First-principles data

r²SCAN predicts that H interstitial defect in amorphous InGaZnO$_{4}$ (168-atom supercell, sample 5, E$_{F}$ at the CBM, referenced to ½H$_{2}$) (remark: a learned potential made the glass; the activation energy is too high, to judge by measurements) has an E$_{f}$ + E$_{m}$ (lowest formation energy, long-range migration barrier), q = +1 of 0.08 eV.